Computed values

formula  symmetry  method  result
Cu2HgSnTe3S  Cm, No. 8  r²SCAN+rVV10  ρ 6.53 g/cm³; energy relative to the most stable decomposition products 35 meV atom⁻¹; crystal binding energy relative to isolated atoms 3.08 eV atom⁻¹; Fermi-level density of states 0.02 per eV per atom
AgSbS  Pnma  r²SCAN+rVV10  mean atomic volume 26.6 Å³ per atom